| compound | symmetry | theory | result |
|---|---|---|---|
| Cs2RbWO3F3 | R3, no. 146 | PET-OMat-S (machine-learned potential) | K_0 30 GPa |
| CaInP | P3m1, no. 156 | DFT (PBEsol) | Debye temperature derived from elastic moduli 293.6 K |